Computed values

Compound	Space group	Case	Method	Maximum electron drift velocity [10⁷ cm/s]	Field required for 90% of maximum electron velocity [kV/cm]	Drop in electron drift velocity from its peak to its value at twice the peak field [%]	Electron drift velocity at 100 kV/cm [10⁷ cm/s]	Average electron energy at 100 kV/cm [eV]	Electron ⟨v⟩ over the first 50 nm travelled at F = 100 kV/cm [10⁷ cm/s]
Cu₂LiAsS₄	I-42m	bands: hse06, direction: fastest, kelvin: 300, field: 100, length: 50	ensemble Monte Carlo (on r2SCAN's valleys corrected by HSE06)	0.47	310	6	0.25	0.049	0.24